First-principles data

Pca21 ZrO2(110) covered by Pnma TiSi(110)
functional: r2SCAN+rVV10
remark: this method failed a lab check: work of separation
interface separation energy: 1.96 J m⁻²

P21/c ZnAs2(100) covered by Fm-3m Pt(100)
functional: r2SCAN+rVV10
remark: this method failed a lab check: work of separation
interface separation energy: 2.75 J m⁻²